DFT results

- MoPb₂O₅ [C2/m]: DFT-r2SCAN B/G ratio 2.17, v_l 2.84 km s⁻¹, shear wave velocity 1.52 km s⁻¹, Debye sound velocity v_D 1.69 km s⁻¹, Debye temperature 194 K, lower limit of lattice thermal conductivity 0.49 W/mK
- PtPdSr₄ [P4/mmm]: DFT-r2SCAN real permittivity ε′ at 633 nm -11, Im(ε) at 633 nm 13
- NpSc₃Cs₃S₈ [R-3m]: r2SCAN+rVV10 shortest Sc–S bond length 2.61 Å, shortest Np–S bond length 2.69 Å, shortest Cs–S bond length 3.44 Å
- Co₂MgNa₃O₆ [C2]: r2SCAN+U conduction-band effective mass 6.60 m0
- PbAg₂K₂F₆ [C2/m]: DFT-r2SCAN E above hull 86 meV/atom, cohesive energy (E_coh) 3.53 eV/atom, calculated density 5.02 g/cm³, E_form (SOC) -2.085 eV/atom
- Zr6NiSe2 [P-62m]: DFT-r2SCAN theoretical VBM–CBM gap 0.00 eV
- Sn₂La [Cmcm]: DFT-r2SCAN enthalpy of formation -0.69 eV/atom
- CuAg₄Cl₇ [Cm]: r2SCAN+U+rVV10 theoretical VBM–CBM gap 0.00 eV